Computed values

Task: estimate the r2SCAN + SOC result for holes in magnesium tetraphosphide (P2₁/c, No. 14) (remark: The undoped crystal's own electrons and holes change the coefficient by 10 μV/K or more up to 10¹⁹ per cm³ at 900 K, and the second set's often at heavier doping and lower temperature too. Those values hang on the gap, and on giving electrons and holes the same relaxation time. r2SCAN usually makes a gap too narrow. HSE06 gives these bands a gap of 1.20 eV).
Answer: maximum PF/τ at room temperature 16 ×10¹⁰ W/(m K² s), maximum PF/τ at 600 K 40 ×10¹⁰ W/(m K² s) and maximum PF/τ at 900 K 59 ×10¹⁰ W/(m K² s)